First-principles data

Crystal	Symmetry	Case	Method	Reduction limit against Al [V]	Capacity for Al of the first step of reduction [mAh/g]
Ge2Hf3O12Si	C2/c, monoclinic	metal: Al	r2SCAN	1.37	238